Simulation summary

BeCa3ON2 (space group #123) | r²SCAN | volume 14.2 A^3/atom
thallium copper mercury sulfide (TlCuHgS2) (space group #13) | r2SCAN+rVV10 | formation enthalpy -0.24 eV per atom